{"compound": "cation-deficient wurtzite Al0.75Sc0.25N with 4.17% of cation sites vacant to compensate Ge on 12.5% of cation sites", "system": "stress-free, one quasi-random Al28Sc12Ge6N48 cell", "method": "HSE06", "remark": "the same calculation in r2SCAN+rVV10 missed its lab check", "electromechanical coupling kt² [%]": 13.9}
{"compound": "the reaction CH3C(C)C(CH)(CH3)O* + O* → CH3C(C)C(C)(CH3)O* + OH* on Ru(0001)", "method": "harmonic transition-state theory on RPBE//rev-vdW-DF2", "log10 of the forward rate constant in s⁻¹ (200 °C, per site at unit coverages)": -1.5, "log10 of the forward rate constant in s⁻¹ (300 °C, per site at unit coverages)": 1.1, "log10 of the forward rate constant in s⁻¹ (400 °C, per site at unit coverages)": 2.9, "log10 of the backward rate constant in s⁻¹ (300 °C, per site at unit coverages)": 3.5}